Sr2Ca3Ge4 (P21/c)
functional: r2SCAN meta-GGA
heat of formation: -0.72 eV per atom

Cu₃(TeO₃)₂F₂ (C2/m, monoclinic)
functional: r²SCAN+rVV10
heat of formation: -1.13 eV per atom

Mg₄Pd₂Sn₃ (C2/m, monoclinic)
functional: r2SCAN meta-GGA
heat of formation: -0.37 eV per atom

Ba₅GaAl₅ (P6̄m2, hexagonal)
functional: r2SCAN meta-GGA
heat of formation: -0.31 eV per atom

Fr2RbF3 (Immm)
functional: r2SCAN meta-GGA
heat of formation: -2.79 eV per atom

Y4CSe3 (Cmmm)
functional: r2SCAN meta-GGA
heat of formation: -1.74 eV per atom

Ni₂PdPt₉ (P4/mmm, tetragonal)
functional: r2SCAN meta-GGA
heat of formation: -0.08 eV per atom

MgAgAu₄Zn₂ (R3̄m, rhombohedral)
functional: r2SCAN meta-GGA
heat of formation: -0.27 eV per atom